{"compound": "MgGa₂", "space_group": "P6/mmm, no. 191", "method": "DFT-r2SCAN", "permittivity at 633 nm (ε1)": -42, "permittivity at 633 nm (ε2)": 23}